Simulation summary

When the reaction Zr(acnac)* + F* + Hacnac(g) → Zr(acnac)2* + HF(g) (acnac = 4-iminopent-2-en-2-olate) at a top Zr atom (originally bonded to 6 F) on β-ZrF4 (100) facet (surface area of 1.54 nm² per cell) is calculated with rev-vdW-DF2//r²SCAN+rVV10 (remark: not checked against measurements; a state may be metastable; crowded by its periodic images), the reaction energy of the ligand's uptake is 0.49 eV. When the reaction Zr(acnac)* + Hacnac(g) → Zr(acnac)2* + H* (on O) (acnac = 4-iminopent-2-en-2-olate) at a top Zr atom (originally bonded to 6 O) on clean (-111)-oriented slab of monoclinic ZrO2 (surface area of 1.33 nm² per cell) is calculated with RPBE//r²SCAN+rVV10 (remark: not checked against measurements; a state may be metastable), the reaction energy of the ligand's uptake is 0.07 eV. We ran rev-vdW-DF2//r²SCAN+rVV10 on the reaction ZrBr2* + F* + SiBr4(g) → ZrBr3* + SiFBr3(g) at a top Zr atom (originally bonded to 6 F) on amorphous ZrF4 model (surface area of 1.39 nm² per cell) (remark: not checked against measurements; a state may be metastable; one site of one small amorphous model) and found that its reaction energy of the ligand's uptake is 0.33 eV.